{"compound": "clean Co(0001) single-crystal surface", "system": "ordered monolayer of the sulfonic acid C8H18O3S (R-SO3H → RSO3* + ½ H2, R = octyl), 4.76 molecules per square nanometre, with 1 in the computational cell", "method": "BEEF-vdW on rev-vdW-DF2 geometries", "remark": "not checked against measurements; uncertain by about 0.2 μB", "change in the ferromagnetic slab's spin moment on coating [μB per molecule]": 0.1}